Simulation summary

We ran r2SCAN on HSE06 geometries on F on O's site next to Ga on Hf's site in HfZrO4 in Pc (polar orthorhombic phase, Hf and Zr in alternate (001) planes, charge -1, spin 1/2, on the O site with 2 Hf and 1 Zr at a mean 2.11 Å, about C1 symmetry, nucleus: Ga with 3 O at 1.97 to 2.00 Å, part of the defect and with the most spin) (remark: this charge is never the stable one; the isotropic part lacks core polarization; in a test radical the isotropic part was over 25% off the all-electron value) and found that its A_iso(⁶⁹Ga) is 7324 MHz and its anisotropic part (A∥ − a_iso)/2 of the ⁶⁹Ga hyperfine interaction is 46.1 MHz.

We ran B3LYP-D4/C-PCM on the intermediate in the aqueous cleavage of the Si-O bond of Si(CH2NH2)(OH)2-OSiH3 (a cluster model of a low-k film or a silane's monolayer) by H3PO4 (3 further explicit waters, etchant at 1 mol/L, associative path; at this point: adduct) and found that its Si–O_LG distance (LG: leaving group) is 1.743 angstrom.

When SiCl4 adsorbed on Si-terminated TaSi2(10-12) precovered with 6.5 CH3O per nm² (1.53 nm² cell) is calculated with rev-vdW-DF2 (remark: this method missed its lab check on clean surfaces), the E_ads (negative if bound) is -0.31 eV and the adsorption energy penalty vs. the clean surface (positive = weaker binding) is 0.11 eV.

We ran r2SCAN on HSE06 geometries on Fe replacing Al (Fe_Al) in aluminium nitride (charge +1, spin 2, about C3v symmetry, nucleus: Al with 4 N at 1.89 to 1.90 Å, 4.36 Å from the atom with the most spin, mean of 3 alike) (remark: the isotropic part lacks core polarization) and found that its ²⁷Al Fermi contact coupling A_iso is 0.14 MHz and its b(²⁷Al) = (A_∥ − A_iso)/2 is 0.25 MHz.

When one H2O molecule in glassy MgSiO3 (energetically preferred site in one glass model, centered 2.22 Å from the nearest atom of the unperturbed network, closest approach H–O at 1.68 Å) is calculated with PBE0-D3(BJ) on r2SCAN+rVV10 geometries (remark: not checked against measurements; a learned potential made the glass; for the intact gas, which may also react with the glass), the E_sol (vs. free gas, < 0 if bound) is -1.31 eV.

When the AsCl2(hmds) + e⁻ → AsCl2⁻ + hmds DEA channel in the gas phase (hmds: bis(trimethylsilyl)amido) is calculated with PBE0-D3(BJ)//ωB97X-D3(BJ) (remark: not checked against measurements; a ground state's spin is unsure), the thermochemical threshold at 0 K is 1.47 eV.

When the band of the Si-O stretch of OH bonded to Hf and Si (mixed with the Si-O stretch of OH bonded to Ga and Si; one mode per cell) at the reacting site after the step Ga-O-H* + HfCl4 → Ga-O-HfCl3* + HCl (earlier: GaMe3 binds at O-H and loses Me as CH4, then H2O replaces the grafted group's Me with OH, releasing CH4 (twice)) on α-cristobalite SiO2(101) with 4.9 single silanols per nm² (1.6 nm² cell) is calculated with r2SCAN+rVV10 (remark: the product may have lower forms), the average bond length for the stretching mode is 1.670 angstrom, the k_∥ (Cartesian, interatomic, along the bond) is 19.3 eV/Å² and the weight of the assigned motion in the band is 62 %.

We ran r2SCAN ΔSCF on r2SCAN+rVV10 geometries on a C atom (in C2H6ClSi; bonded to 3 H and Si; one of 2 alike) of reacted SiMe3Cl (split into C2H6ClSi (on C and Si) and CH3 (on Si)) on unterminated 4H-SiC(11-20) surface (0.93 nm⁻² coverage) (remark: not checked against measurements; other products may be lower) and found that its C 1s binding energy minus that of C bonded to 3 H and one Si in Si(CH3)3Cl gas is -0.19 eV, its ΔE_IS(C 1s) relative to C bonded to 3 H and Si in gaseous SiMe3Cl is 1.27 eV and its ΔE_FS(C 1s) relative to C bonded to 3 H and Si in gaseous SiMe3Cl is -1.46 eV.

We ran hybrid DFT (HSE06) on oxygen vacancy with 2 incorporated hydrogen atoms near the interface of monoclinic HfO2(001) on amorphous SiO2 (interface 1, 0.2 Å deep in the monoclinic HfO2) (remark: one site in one model; this method missed its lab check) and found that its isotropic 177Hf hyperfine splitting constant of the atom bearing the most spin density, in the +1 charge state is 144.3 MHz.

We ran RPBE ΔSCF on r2SCAN+rVV10 geometries on a Cl atom (in Cl3Si; bonded to Si, and to Pd of the surface) of reacted SiHCl3 (split into Cl3Si (on Pd) and H (on Pd)) on bare Pd(111) (coverage 0.95 per nm²) (remark: not checked against measurements; other products may be lower) and found that its ΔBE(Cl 2p3/2) vs. Cl bonded to Si in SiHCl3(g) (adsorbate-free surface work function Φ added) is -3.20 eV.

We ran r2SCAN+rVV10//rev-vdW-DF2 on the dissociation of MoP(PF3)4* into MoP(PF3)3* and PF3* on Mo/N-terminated β-Mo2N(001) (remark: the same calculation in rev-vdW-DF2 missed its lab check; a pose with a barely broken bond is lower; the barrier may be too low, as DFT didn't follow the whole path; an earlier saddle may be higher) and found that its E_a from the adsorbed reactant is 0.25 eV.

We ran PBE0-D3(BJ)/SMD//B3LYP-D4 on the aqueous oxidation of the Ga-As bond of GaCl2(H2O)-AsH2 (a cluster model of GaAs) by Br2 (3 further explicit waters, etchant at 1 mol/L, multistep oxidation) (remark: this method missed its lab check; in ωB97M-V/SMD it lies below a neighboring minimum, so is no barrier from that side; includes the metal's uptake of water; the metal may hold too few waters) and found that its ΔG(isolated reactants → transition state 2) for cleavage of the Ga–As bond at 25 °C is -153.8 kJ mol⁻¹.

We ran DFT (r2SCAN) on a free-standing 1.28 nm thick (100) film of NiSi in Pnma (20 atomic layers, both faces Si-terminated and cut 0.87 Å above the next Ni layer, with 5.4 H atoms/nm² adsorbed in an ordered layer on the top face, 300 K, current along [010], by projection on atomic spheres) and found that its fraction of the ballistic conductance carried by layer 12 from the top (Si) is 1.6 %, its fraction of the ballistic conductance carried by layer 13 from the top (Si) is 1.8 %, its fraction of the ballistic conductance carried by layer 14 from the top (Ni) is 7.9 %, its fraction of the ballistic conductance carried by layer 15 from the top (Ni) is 7.4 %, its fraction of the ballistic conductance carried by layer 16 from the top (Si) is 2.0 % and its fraction of the ballistic conductance carried by layer 17 from the top (Si) is 1.9 %.

When the reaction HfF2* → HfF* + F* on Hf/N-terminated HfN(100) is calculated with r2SCAN+rVV10//rev-vdW-DF2 (remark: the same calculation in rev-vdW-DF2 missed its lab check), the E_a from the adsorbed reactant is 1.74 eV.

When an ordered alloy formed by replacing 1 out of every 16 W atoms with Sn in wolfram in Im-3m (W15Sn cell in Pm-3m, no net charge, uniaxial-stress tension in [100], other stress components zero) is calculated with DFT (r2SCAN), the σ_true at 15% tensile strain is 24.8 GPa, the σ_true at 17.5% tensile strain is 24.6 GPa and the σ_true at 20% tensile strain is 21.9 GPa.

We ran r2SCAN+rVV10 on the reaction Ge2H5* + H* → GeH2* + GeH4(g) (elimination from an adsorbed fragment; the group's GeH3 leaves with the other site's H, and its Ge atom bonds to that site) at two bonded surface atoms (Ge-Ge2H5 and Ge-H) on otherwise H-covered Si(110) (1.25 nm² cell) and found that its length of the new Ge-Ge bond in the product is 2.43 Å.

When the reaction Rh(C2H4)2(Cp)* → Rh(cyclo[CCHCHCHCH])(C2H4)2* + H* on Rh(211) precovered with 1.7 (Cp) per nm² (1.78 nm² cell) is calculated with rev-vdW-DF2 (remark: the layer rearranges into a higher form than its reference, and a lower one may exist; the search may have missed a lower arrangement of the layer), the C-H bond length in the transition state (breaking bond) is 1.62 angstrom, the abs(ν_imag) at the TS, rigid slab is 835 cm⁻¹, the Q_ads^TS (Bader, net) is -0.46 e and the ZPE correction to E_a,fwd is -0.17 eV.

When Rh on Zn's site in MgZnSe2 in P-4m2 (an ordered alloy) is calculated with DD-RSH-CAM, the spectral width of the emission at T = 300 K (h⁺ capture, initial q = -1) is 0.38 eV.

When the band of the rock of CH3 bonded to C (the 2nd highest in wavenumber of 4 such; 4 modes per cell) at the reacting site after the step N-H* + Mo(NtBu)2(NMe2)2 → N-Mo(NtBu)2(NMe2)* + HNMe2 on β-Si3N4(0001) surface terminated with 6.0 NH2 and 6.0 NH per nm² (in-plane cell area of 1.5 nm²) is calculated with DFT (PBEsol) (remark: such values missed their lab check in r2SCAN+rVV10; the product may have lower forms), the intensity-weighted harmonic frequency ΣI_iω_i/ΣI_i is 997 cm⁻¹.

We ran hybrid DFT (HSE06) on Be replacing Ga (Be_Ga) in β-gallium sesquioxide in C2/m (charge +1, spin 1, on the Ga site with 4 O at a mean 1.84 Å, about C1 symmetry, nucleus: Ga with 4 O at 1.83 to 1.87 Å, 5.13 Å from the atom with the most spin) (remark: a lower, rearranged state exists; the isotropic part lacks core polarization) and found that its principal value of A(⁶⁹Ga) closest to zero is -12.0 MHz, its intermediate-magnitude principal value of the ⁶⁹Ga hyperfine tensor is -12.8 MHz and its gallium-69 hyperfine parameter along the principal axis of strongest coupling is -13.0 MHz.

When the reaction O-H* + BEt3 → O-BEt2* + C2H6 (first ligand exchange) on hydroxylated Al2O3(0001) of the α phase, with 15.3 bridging OH groups per nm² (in-plane supercell area of 1.37 nm²) is calculated with RPBE//r2SCAN+rVV10 (remark: r2SCAN+rVV10 missed its lab check on barriers; a higher saddle may lie on the way; other bonds change too), the energy barrier relative to the adsorbed reactants is 2.18 eV, the TS energy relative to isolated reactants is 2.60 eV, the reverse barrier height measured from the adsorbed product state is 2.82 eV and the overall barrier for reaction and desorption, taken as the largest uphill energy difference from any earlier to any later state is 2.60 eV.

We ran DFT (r2SCAN) on Pd replacing Te (Pd_Te) in α-tellurium(IV) oxide in P41212 (remark: this charge state isn't settled) and found that its Bader charge of the Pd atom in charge state -3 is 0.63 e and its Bader charge of the Pd atom in charge state -4 is 0.27 e.

We ran r2SCAN ΔSCF on r2SCAN+rVV10 geometries on an F atom (bonded to 2 Mo of the surface) of reacted ClF3 (split into Cl (on Mo) and 3 × F (on Mo)) on Mo(110) surface with a 1/2 ML (2×1) oxygen overlayer in threefold sites (0.89 nm⁻² coverage) (remark: its lab check passed, but had no case like this; other products may be lower) and found that its F 1s BE (vs. E_F, one-point calibration to experiment) is 684.12 eV.

We ran DFT (r2SCAN) on Sb on Zr's site in monoclinic ZrO2 in P21/c (net spin 1 μB at charge 0 and 0 μB at charge -1) (remark: one charge is never the lowest (negative U); such values missed their lab check) and found that its E_rel (q = 0, from the q = -1 geometry) is 1.01 eV, its Huang–Rhys factor in charge state 0, starting from the geometry of charge state -1 is 21, its accepting-mode phonon energy ħΩ for charge state 0, along the 0/-1 configuration coordinate is 40 meV, its E_rel (q = -1, from the q = 0 geometry) is 1.05 eV, its Huang–Rhys factor in charge state -1, starting from the geometry of charge state 0 is 23 and its accepting-mode phonon energy ħΩ for charge state -1, along the 0/-1 configuration coordinate is 39 meV.

When interstitial Ti at the perfect 60° dislocation in elemental silicon in Fd-3m (Burgers vector 1/2⟨110⟩, line along ⟨110⟩, glide plane (111), core structure: glide set, with a 5/7 ring and its core atoms paired along the line, one defect per 15.4 Å of line) is calculated with DFT (r2SCAN), the nearest-neighbour distance of Ti in the bulk, charge state +1 is 2.47 angstrom, the Löwdin charge of Ti in the bulk, charge state +1 is 0.51 e and the Hirshfeld moment on the Ti atom in the bulk crystal (q = +1) is 1.41 μ_B.

When gaseous RuH(CH2CHCHCH2)Br(CO)2 is calculated with ωB97X-D3(BJ) (remark: a species has a lower, rearranged form), the dipole moment is 5.36 D.

We ran DFT (r2SCAN) on F on O's site next to interstitial H in rhombohedral LaAlO3 in R-3c (charge 0, C1 symmetry, local vibrational mode: the 2nd highest of 3) and found that its mode kinetic energy fraction on the defect H is 0.97 and its angle between the c axis and the displacement of the defect H atom is 72 degrees.

We ran DFT (r2SCAN) on a Ta interstitial (Ta_i) in tungsten mononitride in Pm-3m and found that its QTAIM atomic charge q(Ta) is 1.97 e, its local magnetic moment on Ta is 0 μ_B, its relaxation volume ΔV_rel is 9.3 Å^3 and its shortest tantalum-nitrogen distance is 2.14 angstrom.

We ran RPBE//rev-vdW-DF2 on the surface reaction Ir(CH2CHCH2)3_ads → Ir(CH2CHCH2)2_ads + CH2CHCH2_ads on Ir(211) with a H precoverage of 5.5 × 10¹⁴ atoms/cm² (in-plane cell area 1.82 nm²) (remark: any barrier to entering the layer is left out) and found that its TS energy vs. gas-phase reactant is -0.50 eV.

When an O atom (bonded to 2 In and 2 Zn; to 2 In and 3 Zn without the defect; 1.97 Å from the defect) at interstitial H (charge +1; as a hydroxyl; nearest metals Zn at 2.5 Å, Zn at 2.5 Å, Zn at 2.7 Å, Zn at 2.7 Å and In at 2.8 Å) in amorphous In-Zn oxide (In:Zn = 1:2) is calculated with DFT (r2SCAN) (remark: such values missed their lab check; a learned potential made the glass), the ¹⁷O quadrupolar coupling constant C_Q is -2.12 MHz and the quadrupolar asymmetry parameter η_Q is 0.79.

We ran transition-state theory on HSE06-D3(BJ)//r2SCAN+rVV10 on the reaction Sb(CH3)3(g) → Sb(CH3)2* + CH3* (dissociative adsorption) at the two atoms of one dimer (bare As and bare As) on clean GaAs(001)-β2(2×4) (the dimer is a top one, 2.55 nm² cell) (remark: r2SCAN+rVV10 missed its lab check on barriers; a higher saddle may lie on the way) and found that its log10(rate/s⁻¹) per free site from the gas at 1 Torr, 400 °C is -12.5, its log10(rate/s⁻¹) per free site from the gas at 1 Torr, 550 °C is -9.9 and its log10(rate/s⁻¹) per free site from the gas at 1 Torr, 700 °C is -8.1.

When the band of the C-H stretch of CH2 bonded to C and Ru (the higher in wavenumber of 2 such; one mode per cell) at the reacting site after the step Pt(MeCp)Me3 → C9H15Pt* + H* (Pt(MeCp)Me3 dissociates at a C-H bond of the ring's methyl) on Ru(0001) with a (2×2) O adlayer at quarter-monolayer coverage in hcp hollows (in-plane cell area of 1.0 nm²) is calculated with DFT (PBEsol) (remark: the product may have lower forms), the average bond length for the stretching mode is 1.109 angstrom.